DFT results

We ran harmonic transition-state theory on rev-vdW-DF2 on the reaction MoH2Cp2* → MoH2(cyclo[CCHCHCHCH])(Cp)* + H* on Mo(110) precovered with 10.3 CO per nm² (1.75 nm² of surface per periodic cell) (remark: this method missed its lab check on clean surfaces' barriers; an adsorbate's ring lies on the surface, and has nearly left its metal; an adsorbed state may be short-lived; the barrier may be far too high, as the path may not begin at the reactant's lowest pose; may be too fast, as any rise to the separated fragments isn't counted) and found that its log10 of the forward rate constant in s⁻¹ (200 °C) is 2.1, its log10 of the forward rate constant in s⁻¹ (300 °C) is 4.2 and its log10 of the forward rate constant in s⁻¹ (400 °C) is 5.6.

We ran harmonic transition-state theory on rev-vdW-DF2 on *HfNBr₃ + *H → *HfNBr₂ + *HBr on the mixed Hf/N-terminated HfN(100) surface (remark: this method missed its lab check on barriers; freeing the products takes more than this barrier; a much lower path may exist; the path's real top is probably higher; only an estimate, as no saddle converged; a reactant or product has no intact minimum) and found that its log10 of the forward rate constant in s⁻¹ (200 °C, per site at unit coverages) is -15.2, its log10 of the forward rate constant in s⁻¹ (300 °C, per site at unit coverages) is -10.2 and its log10 of the forward rate constant in s⁻¹ (400 °C, per site at unit coverages) is -6.8.

When MeCpH* → MeCp* + H* on Ir(100) (MeCpH: 1-methylcyclopentadiene) is calculated with harmonic transition-state theory on optB88-vdW//rev-vdW-DF2 (remark: the same calculation in rev-vdW-DF2 missed its lab check on barriers), the log10 of the forward rate constant in s⁻¹ (200 °C) is 10.4, the log10 of the forward rate constant in s⁻¹ (300 °C) is 11.0, the log10 of the forward rate constant in s⁻¹ (400 °C) is 11.4, the log10 of the backward rate constant in s⁻¹ (300 °C, per site at unit coverages) is 3.5 and the log10 of the reaction probability per collision from the gas (300 °C) is 0.0.

When the reaction Hf(N(CH3)2)2(Cp)* → Hf(N(CH3)2)2* + (Cp)* on Si-terminated HfSi(210) (axes b < c < a) is calculated with harmonic transition-state theory on optB88-vdW//rev-vdW-DF2 (remark: the same calculation in rev-vdW-DF2 missed its lab check on barriers; DFT didn't follow the whole path), the log10 of the forward rate constant in s⁻¹ (200 °C) is 0.2, the log10 of the forward rate constant in s⁻¹ (300 °C) is 2.7, the log10 of the forward rate constant in s⁻¹ (400 °C) is 4.5 and the log10 of the backward rate constant in s⁻¹ (300 °C, per site at unit coverages) is 8.1.

We ran harmonic transition-state theory on RPBE//rev-vdW-DF2 on the reaction C2* → 2 C* on Al/Co-terminated CoAl(110) precovered with 3.3 I per nm² (0.91 nm² of surface per periodic cell) (remark: the barrier may be too high, as the path starts above the reactants' lowest state; the saddle has no imaginary mode on a rigid slab; the surface itself rearranges) and found that its log10 of the forward rate constant in s⁻¹ (200 °C) is -11.0, its log10 of the forward rate constant in s⁻¹ (300 °C) is -6.9, its log10 of the forward rate constant in s⁻¹ (400 °C) is -3.9 and its log10 of the backward rate constant in s⁻¹ (300 °C, per site at unit coverages) is -5.6.

When the reaction NH3* → NH2* + H* on Ru(0001) precovered with 1.3 hfac per nm² (1.59 nm² cell, hfac: hexafluoroacetylacetonate) is calculated with harmonic transition-state theory on optB88-vdW//rev-vdW-DF2 (remark: the same calculation in rev-vdW-DF2 missed its lab check on clean surfaces' barriers), the log10 of the forward rate constant in s⁻¹ (200 °C) is -0.7, the log10 of the forward rate constant in s⁻¹ (300 °C) is 1.8, the log10 of the forward rate constant in s⁻¹ (400 °C) is 3.6 and the log10 of the backward rate constant in s⁻¹ (300 °C, per site at unit coverages) is 3.1.

We ran harmonic transition-state theory on RPBE//rev-vdW-DF2 on the reaction C6H6* → cyclo[CCHCHCHCHCH]* + H* on Si/Ti-terminated C54-TiSi2(131) (axes a < b < c) and found that its log10 of the forward rate constant in s⁻¹ (200 °C) is -2.2, its log10 of the forward rate constant in s⁻¹ (300 °C) is 0.4, its log10 of the forward rate constant in s⁻¹ (400 °C) is 2.2, its log10 of the backward rate constant in s⁻¹ (300 °C, per site at unit coverages) is 2.4 and its log10 of the reaction probability per collision from the gas (300 °C) is -16.1.

We ran harmonic transition-state theory on optB88-vdW//rev-vdW-DF2 on the Langmuir–Hinshelwood step HBr* + O* → OH* + Br* on Mo/Si-terminated tetragonal MoSi₂(110) (remark: the same calculation in rev-vdW-DF2 missed its lab check on barriers) and found that its log10 of the forward rate constant in s⁻¹ (200 °C, per site at unit coverages) is 10.2, its log10 of the forward rate constant in s⁻¹ (300 °C, per site at unit coverages) is 10.5, its log10 of the forward rate constant in s⁻¹ (400 °C, per site at unit coverages) is 10.8 and its log10 of the backward rate constant in s⁻¹ (300 °C, per site at unit coverages) is 4.4.

We ran harmonic transition-state theory on r2SCAN+rVV10//rev-vdW-DF2 on the reaction TaCp(CO)4* → Ta(cyclo[CCHCHCHCH])(CO)4* + H* on N-terminated ε-TaN(10-11) (remark: the same calculation in rev-vdW-DF2 missed its lab check on barriers; a lower path, on which other bonds change too, may exist) and found that its log10 of the forward rate constant in s⁻¹ (200 °C) is 6.3, its log10 of the forward rate constant in s⁻¹ (300 °C) is 7.6, its log10 of the forward rate constant in s⁻¹ (400 °C) is 8.5 and its log10 of the reaction probability per collision from the gas (300 °C) is 0.0.

When the decomposition of surface-bound CHCHCHCCHCH to surface-bound CHCHCCHCCH and hydrogen adatom on Rh(100) is calculated with harmonic transition-state theory on optB88-vdW//rev-vdW-DF2 (remark: the same calculation in rev-vdW-DF2 missed its lab check on barriers), the log10 of the forward rate constant in s⁻¹ (200 °C) is 7.1, the log10 of the forward rate constant in s⁻¹ (300 °C) is 8.1, the log10 of the forward rate constant in s⁻¹ (400 °C) is 8.9 and the log10 of the backward rate constant in s⁻¹ (300 °C, per site at unit coverages) is 5.1.

We ran harmonic transition-state theory on r2SCAN+rVV10//rev-vdW-DF2 on the reaction cyclo[CH2CH2CH2CH2CH2]* → cyclo[CH2CH2CH2CH2CH]* + H* on Sc/Si-terminated ScSi(010) (axes c < a < b) (remark: the same calculation in rev-vdW-DF2 missed its lab check on barriers) and found that its log10 of the forward rate constant in s⁻¹ (200 °C) is 2.8, its log10 of the forward rate constant in s⁻¹ (300 °C) is 4.6, its log10 of the forward rate constant in s⁻¹ (400 °C) is 5.8, its log10 of the backward rate constant in s⁻¹ (300 °C, per site at unit coverages) is 2.6 and its log10 of the reaction probability per collision from the gas (300 °C) is -7.3.

When the reaction Al(dmap)(CH3)2* → Al(CH3)2* + dmap* on Al/Ni-terminated NiAl(110) precovered with 2.4 dmap per nm² (1.64 nm² cell, dmap: 1-dimethylamino-2-propoxide) is calculated with harmonic transition-state theory on optB88-vdW//rev-vdW-DF2 (remark: the same calculation in rev-vdW-DF2 missed its lab check on clean surfaces' barriers; the layer has a lower arrangement that the search missed; the layer rearranges into a higher form than its reference, and a lower one may exist; may be too fast, as any rise to the separated fragments isn't counted), the log10 of the forward rate constant in s⁻¹ (200 °C) is -7.0, the log10 of the forward rate constant in s⁻¹ (300 °C) is -3.8, the log10 of the forward rate constant in s⁻¹ (400 °C) is -1.6 and the log10 of the reaction probability per collision from the gas (300 °C, if the layer doesn't block it) is -15.3.

We ran harmonic transition-state theory on RPBE//rev-vdW-DF2 on the reaction Cu(P(CH3)3)(Cp)* + H* → Cu(P(CH3)3)* + CpH* on Al/Cu-terminated θ-CuAl2(101) (remark: a bond is so stretched that an adsorbate may be little more than its pieces; only an estimate, as no saddle converged) and found that its log10 of the forward rate constant in s⁻¹ (200 °C, per site at unit coverages) is 5.7, its log10 of the forward rate constant in s⁻¹ (300 °C, per site at unit coverages) is 6.9 and its log10 of the forward rate constant in s⁻¹ (400 °C, per site at unit coverages) is 7.8.

When the reaction SiH3CH3* → CH3* + SiH3* on Si-terminated tetragonal WSi2(112) precovered with 14.5 Si per nm² (1.24 nm² cell) is calculated with harmonic transition-state theory on r2SCAN+rVV10//rev-vdW-DF2 (remark: the same calculation in rev-vdW-DF2 missed its lab check on clean surfaces' barriers; the surface itself rearranges; the layer rearranges into a lower form than its reference; an adsorbed state may be short-lived; the search may have missed a lower arrangement of the layer), the log10 of the forward rate constant in s⁻¹ (200 °C) is -7.9, the log10 of the forward rate constant in s⁻¹ (300 °C) is -4.4 and the log10 of the forward rate constant in s⁻¹ (400 °C) is -2.0.

When the reaction Cu(acac)* + H* → Cu* + Hacac* on Al/Cu-terminated η2-CuAl(001) (axes b < c < a) (Hacac: acetylacetone (enol), acac: acetylacetonate) is calculated with harmonic transition-state theory on rev-vdW-DF2 (remark: this method missed its lab check on barriers; the saddle is only one stage's, and another may be higher; DFT didn't follow the whole path), the log10 of the forward rate constant in s⁻¹ (200 °C, per site at unit coverages) is -3.7, the log10 of the forward rate constant in s⁻¹ (300 °C, per site at unit coverages) is -0.8, the log10 of the forward rate constant in s⁻¹ (400 °C, per site at unit coverages) is 1.2 and the log10 of the backward rate constant in s⁻¹ (300 °C, per site at unit coverages) is 2.8.

When the reaction Rh(CH2CHCH2)* → Rh* + CH2CHCH2* on Al/Rh-terminated RhAl(110) precovered with 3.0 Cl per nm² (1.01 nm² of surface per periodic cell) is calculated with harmonic transition-state theory on RPBE//rev-vdW-DF2 (remark: the layer rearranges into a higher form than its reference, and a lower one may exist; DFT didn't follow the whole path), the log10 of the forward rate constant in s⁻¹ (200 °C) is 0.5, the log10 of the forward rate constant in s⁻¹ (300 °C) is 2.6 and the log10 of the forward rate constant in s⁻¹ (400 °C) is 4.2.

We ran harmonic transition-state theory on rev-vdW-DF2 on the dissociation of adsorbed SiCl₃OH into adsorbed SiCl₂OH and Cl on the O-covered, Si-terminated Mo₃Si(110) surface (11.8 O nm⁻²) (1.35 nm² of surface per periodic cell) (remark: this method missed its lab check on clean surfaces' barriers; the surface itself rearranges; it may split as it lands; the layer has a lower arrangement that the search missed) and found that its log10 of the forward rate constant in s⁻¹ (200 °C) is -0.2, its log10 of the forward rate constant in s⁻¹ (300 °C) is 2.1 and its log10 of the forward rate constant in s⁻¹ (400 °C) is 3.8.

We ran harmonic transition-state theory on optB88-vdW//rev-vdW-DF2 on the reaction Al(N(CH3)2)3F* → Al(N(CH3)2)3* + F* on Al-terminated D023-ZrAl3(110) (remark: the same calculation in rev-vdW-DF2 missed its lab check on barriers) and found that its log10 of the forward rate constant in s⁻¹ (200 °C) is 8.5, its log10 of the forward rate constant in s⁻¹ (300 °C) is 9.4, its log10 of the forward rate constant in s⁻¹ (400 °C) is 10.1 and its log10 of the backward rate constant in s⁻¹ (300 °C, per site at unit coverages) is 6.8.

We ran harmonic transition-state theory on optB88-vdW//rev-vdW-DF2 on CCCHCCC* dissociation to CCHCC* and C2* on Al–Ir-terminated IrAl(110) with an adlayer of 15.6 Al atoms nm⁻² (1.02 nm² of surface per periodic cell) (remark: the same calculation in rev-vdW-DF2 missed its lab check on clean surfaces' barriers; the surface itself rearranges; an adsorbed state may be short-lived; the barrier may be too high, as the path starts above the reactants' lowest state) and found that its log10 of the forward rate constant in s⁻¹ (200 °C) is -7.7, its log10 of the forward rate constant in s⁻¹ (300 °C) is -3.9, its log10 of the forward rate constant in s⁻¹ (400 °C) is -1.3 and its log10 of the backward rate constant in s⁻¹ (300 °C, per site at unit coverages) is 0.1.